DFT results

With PET-OMat-S (machine-learned potential), we obtain for LaYO3 (lanthanum yttrium oxide) [#12] (remark: doubtful: the cell and its end members may not have kept one structure) a La2O3–Y2O3 mixing energy (P-3m1 endmembers as reference) of 23.37 meV atom⁻¹.